DFT results

1. IrRhSr₂ (Cm, #8): r²SCAN+rVV10 sizes of spin moments (with spin-orbit coupling, Rh) 0.59 μB, sizes of spin moments (with spin-orbit coupling, Ir) 0.54 μB
2. NpLaLi₂Te₄ (P2/m, #10): r²SCAN+rVV10 sizes of spin moments (with spin-orbit coupling, Np) 3.69 μB
3. SnNiCeH (Pnma, #62): DFT-r2SCAN sizes of spin moments (with spin-orbit coupling, Ce) 0.86 μB
4. Pd₁₄MnW (P4/mmm, #123): DFT-r2SCAN sizes of spin moments (with spin-orbit coupling, Mn) 4.16 μB, net spin moment (with spin-orbit coupling) 4.66 μB per formula unit
5. Co4IrS8 (C2/m): DFT-r2SCAN sizes of spin moments (with spin-orbit coupling, Ir) 0.33 μB
6. Pt₂Fe (P-62m, #189): DFT-r2SCAN sizes of spin moments (with spin-orbit coupling, Fe) 3.36 μB, sizes of spin moments (with spin-orbit coupling, Pt) 0.35 μB, net spin moment (with spin-orbit coupling) 3.95 μB per formula unit
7. BaCuCm₂O₅ (P4/mbm, #127): r²SCAN+U sizes of spin moments (with spin-orbit coupling, Cu) 0.60 μB, sizes of spin moments (with spin-orbit coupling, Cm) 6.12 μB
8. Ru₄FeHf₅ (P4/mmm, #123): DFT-r2SCAN sizes of spin moments (with spin-orbit coupling, Fe) 1.21 μB
9. PuNa₄O₄ (C2/m, #12): DFT-r2SCAN sizes of spin moments (with spin-orbit coupling, Pu) 3.34 μB
10. BaCeI2Br2 (C2/c): r²SCAN+U sizes of spin moments (with spin-orbit coupling, Ce) 1.34 μB
11. AuV2Te6 (C2/m): r²SCAN+rVV10 sizes of spin moments (with spin-orbit coupling, V) 1.88 μB
12. Pu₄PI₅ (C2/m, #12): r²SCAN+rVV10 sizes of spin moments (with spin-orbit coupling, Pu) 5.00 μB, net spin moment (with spin-orbit coupling) 23.32 μB per formula unit
13. V₂ThEuO₈ (I-4m2, #119): DFT-r2SCAN sizes of spin moments (with spin-orbit coupling, Eu) 6.43 μB, sizes of spin moments (with spin-orbit coupling, V) 0.14 μB, net spin moment (with spin-orbit coupling) 6.98 μB per formula unit
14. Ta₂ScO₆ (P321, #150): DFT-r2SCAN sizes of spin moments (with spin-orbit coupling, Ta) 0.17 μB, net spin moment (with spin-orbit coupling) 0.88 μB per formula unit
15. LiTl₂CmCl₆ (P-1, #2): r²SCAN+rVV10 sizes of spin moments (with spin-orbit coupling, Cm) 6.48 μB
16. MnCdTl₂Br₆ (R-3, #148): r²SCAN+U+rVV10 sizes of spin moments (with spin-orbit coupling, Mn) 4.53 μB
17. Pt₆VLi (P4/mmm, #123): DFT-r2SCAN sizes of spin moments (with spin-orbit coupling, V) 1.08 μB
18. In₂Co₃Ta (P4/mmm, #123): DFT-r2SCAN sizes of spin moments (with spin-orbit coupling, Co) 1.14 μB
19. GdSb (Fm-3m, #225): r²SCAN+rVV10 sizes of spin moments (with spin-orbit coupling, Gd) 7.06 μB
20. PuLiCsTe₃ (Cmcm, #63): r²SCAN+rVV10 sizes of spin moments (with spin-orbit coupling, Pu) 4.29 μB
21. Rb3U3SnSe8 (R-3m): r²SCAN+rVV10 sizes of spin moments (with spin-orbit coupling, U) 2.11 μB, net spin moment (with spin-orbit coupling) 6.67 μB per formula unit
22. MoV₂Ta (P4/mmm, #123): DFT-r2SCAN sizes of spin moments (with spin-orbit coupling, V) 0.41 μB
23. Ca3Th2PuP6 (C2/m): r²SCAN+rVV10 sizes of spin moments (with spin-orbit coupling, Pu) 4.04 μB
24. UPbCl₆ (P-31c, #163): r²SCAN+U sizes of spin moments (with spin-orbit coupling, U) 1.78 μB, net spin moment (with spin-orbit coupling) 1.90 μB per formula unit
25. Pu₂N₂F (C2/m, #12): DFT-r2SCAN sizes of spin moments (with spin-orbit coupling, Pu) 3.76 μB, sizes of spin moments (with spin-orbit coupling, N) 0.17 μB, net spin moment (with spin-orbit coupling) 8.67 μB per formula unit
26. Np₂CrNa₃N₆ (C2/m, #12): DFT-r2SCAN sizes of spin moments (with spin-orbit coupling, Cr) 2.43 μB, sizes of spin moments (with spin-orbit coupling, Np) 1.17 μB, net spin moment (with spin-orbit coupling) 4.87 μB per formula unit
27. Pt₁₄CrZr (P4/mmm, #123): DFT-r2SCAN sizes of spin moments (with spin-orbit coupling, Cr) 3.10 μB
28. PuP₂IO₈ (C2/m, #12): DFT-r2SCAN sizes of spin moments (with spin-orbit coupling, Pu) 3.37 μB, sizes of spin moments (with spin-orbit coupling, I) 0.13 μB, net spin moment (with spin-orbit coupling) 0.84 μB per formula unit
29. Rb2MnSnTe4 (Fddd): r²SCAN+rVV10 sizes of spin moments (with spin-orbit coupling, Mn) 4.37 μB
30. Co₂CrScSb₂ (Pmn2₁, #31): DFT-r2SCAN sizes of spin moments (with spin-orbit coupling, Cr) 2.90 μB, net spin moment (with spin-orbit coupling) 1.26 μB per formula unit
31. VCoNiIr (Pmmm): DFT-r2SCAN sizes of spin moments (with spin-orbit coupling, V) 0.84 μB, sizes of spin moments (with spin-orbit coupling, Co) 1.47 μB, sizes of spin moments (with spin-orbit coupling, Ni) 0.21 μB, sizes of spin moments (with spin-orbit coupling, Ir) 0.23 μB, net spin moment (with spin-orbit coupling) 0.84 μB per formula unit
32. Pt₆RuMn (C2/m, #12): DFT-r2SCAN sizes of spin moments (with spin-orbit coupling, Mn) 4.01 μB, sizes of spin moments (with spin-orbit coupling, Ru) 1.50 μB